Computed values

DFT (r2SCAN) predicts that strontium palladium germanide (SrPd₂Ge₂) (P4/nmm) has an imaginary dielectric function ε_2 (interband only) at 3 eV of 4.2 and an imaginary dielectric function ε_2 (interband only) at 5 eV of 7.2.

r2SCAN+U predicts that Li4CrNbW2O12 (P1) has a calculated band gap with SOC of 2.19 eV.